Formula, Symmetry, Case, Theory, Theoretical band gap [eV]
HfPtSi, F-43m, "+2% uniaxial strain along [001], other dimensions held", HSE06, 1.73
CdSiN2, I-42d, -, GGA-PBEsol, 1.80
Ca4Fe, Pm-3m, -, HISS, 0.00
Si2GeSn, "Pmm2, orthorhombic", -, rev-vdW-DF2, 0.00